Simulation summary

a beta-TaNO(110) slab in #14 (7.0-Å-thick slab) was studied in DFT-LDA, where its E_vac − E_VBM equals 5.57 eV.

Within r²SCAN+rVV10, a monoclinic Pb₄SnSe₂Te₃(010) slab in #8 (6.7-Å-thick slab) is found to have an E_vac − E_VBM of 4.67 eV.

a monoclinic BaSn₂O₃(110) slab in #15 (5.0-Å-thick slab) was studied in HISS+SOC, where its E_vac − E_VBM equals 5.39 eV.

Within DFT-LDA, an orthorhombic MgPb₂S₃(100) slab in #71 (7.9-Å-thick slab) is found to have an E_vac − E_VBM of 4.94 eV.

Within DFT (PBEsol), the (010) surface of P4N6O in Pnnm (6.9 Å film) is found to have an E_vac − E_VBM of 6.65 eV.

Within EV93, a sheet of ordered MoS₁.₅Te₀.₅ (remark: doubtful) is found to have an E_vac − E_VBM of 5.63 eV.

Within HSE06+D3(BJ), a sheet of USb2O6 in C2/m (1 layer) is found to have an E_vac − E_VBM of 6.99 eV.

Within HISS, a (100) film of CuGa₂AsTe₂ (slab thickness of about 10 Å, indexed in the ordered cell, As atoms nearest the surface replaced with Sb) is found to have an E_vac − E_VBM of 4.57 eV.